Computed values

TiF [R-3m, no. 166], ε_biax = +2% in the (0001) plane | vdW-DF2 (remark: doubtful: the average over energy may be far from the value at the Fermi level itself, and can even change the other way) | N(E) within ~0.2 eV of E_F: 0.411 states/eV per atom | mean magnitude of the group velocity on the Fermi surface: 1.115 10⁵ m/s